DFT results

1. GaI₃InLi (P2₁/m, No. 11): r²SCAN+rVV10 energy above the convex hull 88 meV/atom, E_coh 2.62 eV per atom, mass density 4.41 g/cm³, spin-orbit-corrected formation energy per atom -0.666 eV per atom
2. HfPd2Zn (P4/mmm): r²SCAN abs(C_Q) for Pd 47.7 MHz, highest pure quadrupole resonance frequency of palladium 14.3 MHz, V_zz(Zn) -1.58 ×10²¹ V/m², zinc electric field gradient (EFG) asymmetry parameter 0.00, abs(C_Q) for Zn 4.65 MHz, highest pure quadrupole resonance frequency of zinc 1.40 MHz
3. F₆Ra₂Sr (Immm, No. 71): r²SCAN mean Bader basin volume V_Bader of Ra 27.8 Å^3, mean Bader basin volume V_Bader of Sr 17.3 Å^3, mean Bader basin volume V_Bader of F 16.6 Å^3
4. Mo₂S₂Se₄Ti (P3m1, No. 156): r²SCAN+rVV10 closest Ti–S contact distance 2.43 Å, closest Mo–Se contact distance 2.53 Å
5. IrSiV₆ (Pm3̄, No. 200): r²SCAN plasma energy ħω_p 3.12 eV, RMS Fermi velocity 2.08 ×10⁵ m/s, interconnect figure of merit ρλ 12.0 ×10⁻¹⁶ Ω m²
6. ScYZn₄ (F4̄3m, No. 216): r²SCAN unscreened Drude plasma energy 4.16 eV, lowest volume plasmon energy E_p 13.46 eV, plasmonic quality factor −ε_1/ε_2 at 633 nm 0.69, absorptance averaged over the solar spectrum in the opaque limit 37 %, T_lum (film thickness 10 nm) 38 %, mean imaginary part of the interband dielectric function from 800 to 2500 nm 49
7. Eu₂F₁₀SnSr₂ (I4/mmm, No. 139): r²SCAN net spin moment 0.93 μB per atom
8. Ca₂HfN₄Sn (P2/m, No. 10): HSE computed lowest direct bandgap 2.41 eV, computed band gap with SOC 2.22 eV, computed minimum direct band gap with spin-orbit coupling 2.37 eV
9. AgBaCd₂ (Cmcm, No. 63): r²SCAN per-atom electron population of the occupied Ba(5p) states 6.0, barium 5p band centre (filled states only, Fermi level at zero) -14.11 eV, per-atom electron population of the occupied Ag(4d) states 9.9, silver 4d band centre (filled states only, Fermi level at zero) -5.11 eV, per-atom electron population of the occupied Cd(4d) states 10, cadmium 4d band centre (filled states only, Fermi level at zero) -9.03 eV
10. Sr2CaGa (P4/mmm): r²SCAN V_zz(Sr) 0.46 ×10²¹ V/m², strontium electric field gradient (EFG) asymmetry parameter 0.00, abs(C_Q) for Sr 3.42 MHz, highest pure quadrupole resonance frequency of strontium 0.571 MHz, V_zz(Ca) 0.48 ×10²¹ V/m², calcium electric field gradient (EFG) asymmetry parameter 0.00
11. Cl₃ErNY (C2/m, No. 12): r²SCAN+rVV10 shifted to the HSE06 gap 589 nm refractive index along an indicatrix axis inclined at 24° to a 2.00, b-axis refractive index at 589 nm 2.05, refractive index n for 589 nm light polarised at 53° to the c axis 2.06
12. CsZnPO₄ (caesium zinc phosphate) (Pnma, No. 62): r²SCAN mass density 4.12 g/cm³